{"compound": "Yb2O2S", "space_group": "P-3m1", "system": "under an applied pressure of 3 GPa", "method": "SG4", "remark": "4f levels left out", "directionally averaged hole effective mass (harmonic mean) [m0]": 0.875}
{"compound": "YbSbO4", "space_group": "I4_1/amd", "method": "r2SCAN meta-GGA", "remark": "4f levels left out", "directionally averaged hole effective mass (harmonic mean) [m0]": 1.728, "Hill-averaged shear modulus GH [GPa]": 52.96, "Young's modulus (Voigt–Reuss–Hill average) [GPa]": 141.9, "C11 [GPa]": 247.6, "C12 [GPa]": 67.99}
{"compound": "Ga5N3O3", "space_group": "Pmm2", "system": "at the lattice parameters of Al5N3O3", "method": "DFT (PBEsol)", "remark": "doubtful", "directionally averaged hole effective mass (harmonic mean) [m0]": 1.944}
{"compound": "CsOsF6", "space_group": "R-3m", "method": "r2SCAN meta-GGA", "remark": "doubtful", "directionally averaged hole effective mass (harmonic mean) [m0]": 8.296}
{"compound": "monoclinic fergusonite LuNbO4", "system": "+1% uniaxial strain parallel to [010]", "method": "r2SCAN meta-GGA", "directionally averaged hole effective mass (harmonic mean) [m0]": 1.821, "E_strained − E_unstrained [meV atom⁻¹]": 0.765, "uniaxial stress σ (positive in tension) [GPa]": 2.060}
{"compound": "KCu2PSe4", "space_group": "I222", "method": "rSCAN", "directionally averaged hole effective mass (harmonic mean) [m0]": 0.564}
{"compound": "SrBi2O6", "space_group": "P-31m", "method": "DFT (PBEsol)", "directionally averaged hole effective mass (harmonic mean) [m0]": 3.653}
{"compound": "Tl2PdF3Cl", "space_group": "Amm2", "method": "TASK", "directionally averaged hole effective mass (harmonic mean) [m0]": 1.167}